| Crystal | Space group | System | Theory | Electronic permittivity |
|---|---|---|---|---|
| BiMg2VO6 | Pnma | - | r2SCAN0 | 3.47 |
| cubic O8Te3Zr | Ia-3, no. 206 | on the r2SCAN+D4 structure | r²SCAN | 4.45 |